Simulation summary

At the DFT-LDA level, EuPaS4 (space group I41/amd) shows a depth of absorption at 30.4 nm by TDDFT of 27.2 nm, a depth of absorption at 58.4 nm by TDDFT of 17.1 nm, a reflectance at 30.4 nm by TDDFT of 0.82 %, a reflectance at 58.4 nm by TDDFT of 4.5 % and a depth of absorption at 30.4 nm over that at 58.4 nm of 1.6.
At the rev-vdW-DF2 level, orthorhombic lead magnesium selenide (Pb₂MgSe₃) (space group Imm2, orthorhombic) shows a net magnetic moment of 0.00 μB per atom.
According to DFT (PBEsol), cubic ordered TaW₀.₅Mo₀.₅ (space group Fm-3m, cubic) has a volume of 16.4 Å³ per atom.
At the PBEsol with independent particles and HSE06's gap level, orthorhombic calcium hafnium sulfide (space group Cmcm, orthorhombic) (gap: HSE06, wavelength: 589, thickness: 500) shows a spread of the onset of absorption between polarisations of 0.62 eV, an absorption coefficient at 589 nm of 1.89 per μm, a limiting solar efficiency of a film 500 nm thick of 13.1 % and an electronic permittivity by independent particles of 8.10.
According to HSE06 hybrid DFT, trigonal beryllium tin arsenide (Be₂SnAs₂) (space group P-3m1, trigonal) has a density of 5.26 g/cm³ and an energy above competing phases of 172 meV/atom.
At the crystal optics for second-harmonic generation (r2SCAN+rVV10's bands, shifted to HSE06's gap) level, chalcopyrite LiInTe2 (space group I-42d) (wavelength: 1550) shows a birefringence at 1550 nm of 0.076 and a shortest phase-matched harmonic of 910 nm.
According to r2SCAN meta-GGA, tetragonal La₄Y₂O₆Te₃ (space group I4/mmm, tetragonal) has a volume of 21.4 Å³ per atom.
At the HSE06 hybrid DFT level, triclinic Li₂TaSbO₆ (space group P-1, triclinic) shows a theoretical least direct gap of 5.11 eV.